When a 5-layer stack of BN in Ab Ca Ab Ca Ab stacking (bottom-up stacking notation, uppercase anions) is calculated with r2SCAN+rVV10 (remark: not checked against measurements), the ⟨φ⟩_2 − ⟨φ⟩_1 (layer averages of the electrostatic potential at the atoms, numbered from the lowest layer) is -90.2 mV, the interlayer electron transfer from layer 1 up to layer 2 is 2.98 ×10¹² cm⁻², the ⟨φ⟩_3 − ⟨φ⟩_2 (layer averages of the electrostatic potential at the atoms, numbered from the lowest layer) is 118.1 mV, the interlayer electron transfer from layer 2 up to layer 3 is -3.28 ×10¹² cm⁻², the ⟨φ⟩_4 − ⟨φ⟩_3 (layer averages of the electrostatic potential at the atoms, numbered from the lowest layer) is -118.1 mV and the interlayer electron transfer from layer 3 up to layer 4 is 3.28 ×10¹² cm⁻².